First-principles data

1. the reaction AlH(CH3)Cl* → Al(CH3)Cl* + H* on Al-terminated RuAl(100): optB88-vdW//rev-vdW-DF2 (remark: this method puts whole depositions too far uphill) reaction energy with each species adsorbed separately 0.75 eV
2. pristine W(110), full inhibitor layer of butanal (bound by butanal → C4H7O* + ½ H2), surface cell area 1.48 nm², 4.0 molecules nm⁻²: r2SCAN+rVV10 (remark: this method missed its lab check on layers' densities and losses) mean ΔE_rxn per molecule -2.11 eV, ΔE_rxn for re-adsorbing the most weakly bound molecule -1.94 eV
3. amorphous InGaZnO_x (In/Ga/Zn molar ratio 4/2/3), O atom (bonded to 3 In and 1 Zn at 2.04 to 2.23 Å), defect-free, melt-quenched sample 6: HSE06 on r2SCAN geometries (remark: such values missed their lab check; a learned potential made the glass) ¹⁷O quadrupolar coupling constant C_Q -1.33 MHz
4. gaseous WOBr2, name: dibromooxotungsten: ωB97M-V//ωB97X-D3(BJ) (remark: not checked against measurements; a ground state's spin is unsure) VIE 8.87 eV, adiabatic ionization energy 8.62 eV, EA_vert 2.01 eV, adiabatic electron affinity E_ea 2.07 eV